First-principles data

Q: What does G0W0@r2SCAN (with r2SCAN's spin-orbit coupling added) give for InSiSe3 in R-3?
A: The theoretical direct bandgap E_g,dir (G0W0 with SOC) is 2.04 eV and the theoretical difference between the direct and fundamental band gaps (G0W0+SOC) is 0.30 eV.

Q: What does G0W0@r2SCAN (with r2SCAN's spin-orbit coupling added) give for lithium aluminum telluride (LiAlTe2) in I-42d?
A: The theoretical direct bandgap E_g,dir (G0W0 with SOC) is 3.53 eV and the theoretical difference between the direct and fundamental band gaps (G0W0+SOC) is 0.00 eV.

Q: What does G0W0@r2SCAN (with r2SCAN's spin-orbit coupling added) give for Zn2BeSe2Br2 in P-4m2?
A: The theoretical direct bandgap E_g,dir (G0W0 with SOC) is 4.73 eV and the theoretical difference between the direct and fundamental band gaps (G0W0+SOC) is 0.00 eV.

Task: estimate the G0W0@r2SCAN (with r2SCAN's spin-orbit coupling added) result for KAu3SnSi2Te6 in P312.
Answer: theoretical direct bandgap E_g,dir (G0W0 with SOC) 1.65 eV and theoretical difference between the direct and fundamental band gaps (G0W0+SOC) 0.39 eV

Q: What does G0W0@r2SCAN (with r2SCAN's spin-orbit coupling added) give for AgBiP2Se6 in P312?
A: The theoretical direct bandgap E_g,dir (G0W0 with SOC) is 1.81 eV and the theoretical difference between the direct and fundamental band gaps (G0W0+SOC) is 0.00 eV.

Q: What does G0W0@r2SCAN (with r2SCAN's spin-orbit coupling added) give for beryllium platinum sulfide (BePt2S3) in I-4m2?
A: The theoretical direct bandgap E_g,dir (G0W0 with SOC) is 1.97 eV and the theoretical difference between the direct and fundamental band gaps (G0W0+SOC) is 0.29 eV.

Task: estimate the G0W0@r2SCAN (with r2SCAN's spin-orbit coupling added) result for platinum hafnium tin sulfide (Pt5Hf4SnS20) in C2/m.
Answer: theoretical direct bandgap E_g,dir (G0W0 with SOC) 2.17 eV and theoretical difference between the direct and fundamental band gaps (G0W0+SOC) 0.13 eV

Task: estimate the G0W0@r2SCAN (with r2SCAN's spin-orbit coupling added) result for lutetium carbide (Lu4C3) in I-43d.
Answer: theoretical direct bandgap E_g,dir (G0W0 with SOC) 1.11 eV and theoretical difference between the direct and fundamental band gaps (G0W0+SOC) 0.00 eV

Task: estimate the G0W0@r2SCAN (with r2SCAN's spin-orbit coupling added) result for zinc sulfide (ZnS) in P42/mnm.
Answer: theoretical direct bandgap E_g,dir (G0W0 with SOC) 3.82 eV and theoretical difference between the direct and fundamental band gaps (G0W0+SOC) 0.00 eV

Q: What does G0W0@r2SCAN (with r2SCAN's spin-orbit coupling added) give for MgZnO2 in Cmmm?
A: The theoretical direct bandgap E_g,dir (G0W0 with SOC) is 4.66 eV and the theoretical difference between the direct and fundamental band gaps (G0W0+SOC) is 0.04 eV.

Q: What does G0W0@r2SCAN give for Co2Al4O9 in P-3c1?
A: The theoretical direct bandgap E_g,dir (G0W0 with SOC) is 3.50 eV and the theoretical difference between the direct and fundamental band gaps (G0W0+SOC) is 0.00 eV.

Task: estimate the G0W0@r2SCAN (with r2SCAN's spin-orbit coupling added) result for AlGeO3 in P-3.
Answer: theoretical direct bandgap E_g,dir (G0W0 with SOC) 5.87 eV and theoretical difference between the direct and fundamental band gaps (G0W0+SOC) 0.06 eV

Task: estimate the G0W0@r2SCAN (with r2SCAN's spin-orbit coupling added) result for cesium aluminum oxide (CsAlO2) in Fd-3m.
Answer: theoretical direct bandgap E_g,dir (G0W0 with SOC) 7.45 eV and theoretical difference between the direct and fundamental band gaps (G0W0+SOC) 0.00 eV

Q: What does G0W0@r2SCAN (with r2SCAN's spin-orbit coupling added) give for thallium barium niobium oxide (TlBa2NbO6) in I4/m?
A: The theoretical direct bandgap E_g,dir (G0W0 with SOC) is 4.05 eV and the theoretical difference between the direct and fundamental band gaps (G0W0+SOC) is 0.21 eV.

Task: estimate the G0W0@r2SCAN result for Si2ON2 in Cmc21.
Answer: theoretical direct bandgap E_g,dir (G0W0 with SOC) 7.63 eV and theoretical difference between the direct and fundamental band gaps (G0W0+SOC) 0.00 eV

Task: estimate the G0W0@r2SCAN result for MgAlSiP3 in C2221.
Answer: theoretical direct bandgap E_g,dir (G0W0 with SOC) 2.71 eV and theoretical difference between the direct and fundamental band gaps (G0W0+SOC) 0.27 eV

Q: What does G0W0@r2SCAN (with r2SCAN's spin-orbit coupling added) give for CdInSbTe in R3m?
A: The theoretical direct bandgap E_g,dir (G0W0 with SOC) is 0.57 eV and the theoretical difference between the direct and fundamental band gaps (G0W0+SOC) is 0.00 eV.

Task: estimate the G0W0@r2SCAN (with r2SCAN's spin-orbit coupling added) result for gallium aluminum phosphide (GaAlP2) in I-42d.
Answer: theoretical direct bandgap E_g,dir (G0W0 with SOC) 2.50 eV and theoretical difference between the direct and fundamental band gaps (G0W0+SOC) 0.00 eV

Task: estimate the G0W0@r2SCAN (with r2SCAN's spin-orbit coupling added) result for pyrochlore Lu2Sn2O7.
Answer: theoretical direct bandgap E_g,dir (G0W0 with SOC) 5.04 eV and theoretical difference between the direct and fundamental band gaps (G0W0+SOC) 0.00 eV

Task: estimate the G0W0@r2SCAN result for Si4B3O11N in P-6.
Answer: theoretical direct bandgap E_g,dir (G0W0 with SOC) 7.37 eV and theoretical difference between the direct and fundamental band gaps (G0W0+SOC) 0.00 eV

Task: estimate the G0W0@r2SCAN result for calcium vanadium oxide (CaV2O6) in I4mm.
Answer: theoretical direct bandgap E_g,dir (G0W0 with SOC) 1.27 eV and theoretical difference between the direct and fundamental band gaps (G0W0+SOC) 0.00 eV

Task: estimate the G0W0@r2SCAN (with r2SCAN's spin-orbit coupling added) result for TlNbI3Br2Cl in Cc.
Answer: theoretical direct bandgap E_g,dir (G0W0 with SOC) 1.50 eV and theoretical difference between the direct and fundamental band gaps (G0W0+SOC) 0.00 eV

Q: What does G0W0@r2SCAN (with r2SCAN's spin-orbit coupling added) give for BaSb2O6 in P-31m?
A: The theoretical direct bandgap E_g,dir (G0W0 with SOC) is 5.76 eV and the theoretical difference between the direct and fundamental band gaps (G0W0+SOC) is 0.11 eV.

Task: estimate the G0W0@r2SCAN (with r2SCAN's spin-orbit coupling added) result for ZnGa2GeN4 in Pmc21.
Answer: theoretical direct bandgap E_g,dir (G0W0 with SOC) 3.29 eV and theoretical difference between the direct and fundamental band gaps (G0W0+SOC) 0.00 eV

Task: estimate the G0W0@r2SCAN (with r2SCAN's spin-orbit coupling added) result for ZnBeS2 in R3m.
Answer: theoretical direct bandgap E_g,dir (G0W0 with SOC) 4.92 eV and theoretical difference between the direct and fundamental band gaps (G0W0+SOC) 0.49 eV

Q: What does G0W0@r2SCAN (with r2SCAN's spin-orbit coupling added) give for CsBa2SiO4F in I4/mcm?
A: The theoretical direct bandgap E_g,dir (G0W0 with SOC) is 7.05 eV and the theoretical difference between the direct and fundamental band gaps (G0W0+SOC) is 0.02 eV.

Q: What does G0W0@r2SCAN (with r2SCAN's spin-orbit coupling added) give for thallium barium tin telluride (Tl2BaSnTe4) in P-421c?
A: The theoretical direct bandgap E_g,dir (G0W0 with SOC) is 1.29 eV and the theoretical difference between the direct and fundamental band gaps (G0W0+SOC) is 0.36 eV.

Q: What does G0W0@r2SCAN (with r2SCAN's spin-orbit coupling added) give for zinc beryllium telluride (ZnBeTe2) in I-42d?
A: The theoretical direct bandgap E_g,dir (G0W0 with SOC) is 2.96 eV and the theoretical difference between the direct and fundamental band gaps (G0W0+SOC) is 0.04 eV.

Q: What does G0W0@r2SCAN (with r2SCAN's spin-orbit coupling added) give for RbPbNb3MoO12 in R3m?
A: The theoretical direct bandgap E_g,dir (G0W0 with SOC) is 3.73 eV and the theoretical difference between the direct and fundamental band gaps (G0W0+SOC) is 0.05 eV.

Task: estimate the G0W0@r2SCAN result for moissanite-6H (SiC).
Answer: theoretical direct bandgap E_g,dir (G0W0 with SOC) 4.46 eV and theoretical difference between the direct and fundamental band gaps (G0W0+SOC) 1.21 eV

Q: What does G0W0@r2SCAN (with r2SCAN's spin-orbit coupling added) give for BaNbO2N in Pmc21?
A: The theoretical direct bandgap E_g,dir (G0W0 with SOC) is 3.04 eV and the theoretical difference between the direct and fundamental band gaps (G0W0+SOC) is 0.06 eV.

Task: estimate the G0W0@r2SCAN (with r2SCAN's spin-orbit coupling added) result for thallium yttrium oxide (TlYO3) in P63cm.
Answer: theoretical direct bandgap E_g,dir (G0W0 with SOC) 2.65 eV and theoretical difference between the direct and fundamental band gaps (G0W0+SOC) 0.18 eV